Computed values

Task: estimate the DFT-r2SCAN result for a (110)-oriented TiSn3O8 surface (space group Cmmm, No. 65).
Answer: γ_surf 1.32 J m-2

Task: estimate the DFT-r2SCAN result for ZnSe2O5 (space group Pbcn).
Answer: density 4.69 g/cm³, energy above the lowest-energy combination of other phases -6 meV/atom and crystal binding energy relative to isolated atoms 3.61 eV atom⁻¹

Task: estimate the DFT-r2SCAN result for VCrB8 (space group Pmmm).
Answer: atomic volume 7.6 Å^3/atom

Q: What does G0W0 with spin-orbit coupling give for Mg2SnO4 (space group Pbam, No. 55)?
A: The calculated band gap Eg is 5.71 eV.

Q: What does DFT-r2SCAN give for FeIr2Be (space group Fm-3m, No. 225)?
A: The compression modulus is 267 GPa.

Task: estimate the r²SCAN+rVV10 result for AgInHfS4 (space group P2/m, No. 10).
Answer: atomic volume 21.9 Å^3/atom

Q: What does DFT-r2SCAN give for the (111) surface of HfPt5Si (space group P4/mmm)?
A: The work function φ is 4.99 eV.

Q: What does DFT-r2SCAN give for CsScO2 (space group R-3m, No. 166)?
A: The net magnetization is 0.00 μB/atom.